Calculated properties

Task: estimate the binary-encounter-Bethe (BEB) theory on Hartree-Fock orbitals with an ωB97M-V threshold result for gaseous Te(SiH3)2 (name: bis(silyl)tellurium) (remark: not checked against measurements).
Answer: peak electron-impact total ionization cross section (TICS) 14.1 Å² and peak position of the electron-impact ionization cross section 56 eV

Task: estimate the binary-encounter-Bethe (BEB) theory on Hartree-Fock orbitals with an ωB97M-V threshold result for gaseous AlF(NH2) (name: amidofluoroaluminium) (remark: not checked against measurements).
Answer: peak electron-impact total ionization cross section (TICS) 6.18 Å² and peak position of the electron-impact ionization cross section 78 eV

Task: estimate the binary-encounter-Bethe (BEB) theory on Hartree-Fock orbitals with an ωB97M-V threshold result for gaseous Si(NMe2)2(OMe) (name: bis(dimethylamido)(methoxo)silicon) (remark: not checked against measurements).
Answer: peak electron-impact total ionization cross section (TICS) 22.5 Å² and peak position of the electron-impact ionization cross section 77 eV

Task: estimate the binary-encounter-Bethe (BEB) theory on Hartree-Fock orbitals with an ωB97M-V threshold result for gaseous WF5(NH2) (name: amidopentafluorotungsten) (remark: not checked against measurements; Hartree-Fock's electronic state may differ from DFT's).
Answer: peak electron-impact total ionization cross section (TICS) 10.0 Å² and peak position of the electron-impact ionization cross section 118 eV

Task: estimate the binary-encounter-Bethe (BEB) theory on Hartree-Fock orbitals with an ωB97M-V threshold result for gaseous RuBr(CO)4 (name: bromotetracarbonylruthenium) (remark: not checked against measurements; Hartree-Fock's electronic state may differ from DFT's).
Answer: peak electron-impact total ionization cross section (TICS) 18.2 Å² and peak position of the electron-impact ionization cross section 86 eV

Q: What does binary-encounter-Bethe (BEB) theory on Hartree-Fock orbitals with an ωB97M-V threshold give for gaseous Ti(NCO)4 (name: tetrakis(isocyanato)titanium) (remark: not checked against measurements; Hartree-Fock's electronic state may differ from DFT's)?
A: The peak electron-impact total ionization cross section (TICS) is 18.3 Å² and the peak position of the electron-impact ionization cross section is 96 eV.

Q: What does binary-encounter-Bethe (BEB) theory on Hartree-Fock orbitals with an ωB97M-V threshold give for gaseous GeCl2(NEtMe) (name: dichloro(ethylmethylamido)germanium) (remark: not checked against measurements; its ionization threshold is unsure)?
A: The peak electron-impact total ionization cross section (TICS) is 19.0 Å² and the peak position of the electron-impact ionization cross section is 72 eV.

Task: estimate the binary-encounter-Bethe (BEB) theory on Hartree-Fock orbitals with an ωB97M-V threshold result for gaseous AlCl2(NEtMe) (name: dichloro(ethylmethylamido)aluminium) (remark: not checked against measurements).
Answer: peak electron-impact total ionization cross section (TICS) 18.6 Å² and peak position of the electron-impact ionization cross section 73 eV

Q: What does binary-encounter-Bethe (BEB) theory on Hartree-Fock orbitals with an ωB97M-V threshold give for gaseous SiCp (name: (cyclopentadienyl)silicon) (remark: not checked against measurements)?
A: The peak electron-impact total ionization cross section (TICS) is 15.1 Å² and the peak position of the electron-impact ionization cross section is 64 eV.

Q: What does binary-encounter-Bethe (BEB) theory on Hartree-Fock orbitals with an ωB97M-V threshold give for gaseous Si(NCO)4 (name: tetrakis(isocyanato)silane) (remark: not checked against measurements)?
A: The peak electron-impact total ionization cross section (TICS) is 17.4 Å² and the peak position of the electron-impact ionization cross section is 96 eV.

Task: estimate the binary-encounter-Bethe (BEB) theory on Hartree-Fock orbitals with an ωB97M-V threshold result for gaseous MoCl3 (name: molybdenum trichloride) (remark: not checked against measurements; Hartree-Fock's electronic state may differ from DFT's).
Answer: peak electron-impact total ionization cross section (TICS) 13.3 Å² and peak position of the electron-impact ionization cross section 72 eV

Q: What does binary-encounter-Bethe (BEB) theory on Hartree-Fock orbitals with an ωB97M-V threshold give for gaseous SiHMe3 (name: trimethylsilane) (remark: not checked against measurements)?
A: The peak electron-impact total ionization cross section (TICS) is 12.6 Å² and the peak position of the electron-impact ionization cross section is 70 eV.